Calculations on gaseous BCl2 (name: boron dichloride) with binary-encounter-Bethe (BEB) theory on G0W0 levels//ωB97X-D3(BJ) (remark: not checked against measurements) yield an incident electron energy at maximum ionization cross section of 68 eV. With binary-encounter-Bethe (BEB) theory on G0W0 levels//ωB97X-D3(BJ), we obtain for gaseous BMe3(PMe3) (name: trimethyl(trimethylphosphine)boron) (remark: not checked against measurements) an incident electron energy at maximum ionization cross section of 68 eV. With binary-encounter-Bethe (BEB) theory on G0W0 levels//ωB97X-D3(BJ), we obtain for gaseous MgCl(NEt2) (name: chloro(diethylamido)magnesium) (remark: not checked against measurements) an incident electron energy at maximum ionization cross section of 69 eV. With binary-encounter-Bethe (BEB) theory on G0W0 levels//ωB97X-D3(BJ), we obtain for gaseous SiH(NMe2) (name: (dimethylamido)hydridosilicon) (remark: not checked against measurements) an incident electron energy at maximum ionization cross section of 66 eV. With binary-encounter-Bethe (BEB) theory on G0W0 levels//ωB97X-D3(BJ), we obtain for gaseous BMe2(tBu) (name: (tert-butyl)dimethylborane) (remark: not checked against measurements) an incident electron energy at maximum ionization cross section of 72 eV. Calculations on gaseous P(SiMe3)Cl2 (name: dichloro(trimethylsilyl)phosphine) with binary-encounter-Bethe (BEB) theory on G0W0 levels//ωB97X-D3(BJ) (remark: not checked against measurements) yield an incident electron energy at maximum ionization cross section of 66 eV. Calculations on gaseous SnCl4(SMe2) (name: tetrachloro(dimethyl sulfide)tin) with binary-encounter-Bethe (BEB) theory on G0W0 levels//ωB97X-D3(BJ) (remark: not checked against measurements) yield an incident electron energy at maximum ionization cross section of 67 eV. With binary-encounter-Bethe (BEB) theory on G0W0 levels//ωB97X-D3(BJ), we obtain for gaseous CCl3I (name: trichloroiodomethane) (remark: not checked against measurements) an incident electron energy at maximum ionization cross section of 65 eV. With binary-encounter-Bethe (BEB) theory on G0W0 levels//ωB97X-D3(BJ), we obtain for gaseous AlBr3(py) (name: tribromo(pyridine)aluminium) (remark: not checked against measurements) an incident electron energy at maximum ionization cross section of 65 eV. With binary-encounter-Bethe (BEB) theory on G0W0 levels//ωB97X-D3(BJ), we obtain for gaseous Ge(NCO)4 (name: tetrakis(isocyanato)germane) (remark: not checked against measurements) an incident electron energy at maximum ionization cross section of 92 eV.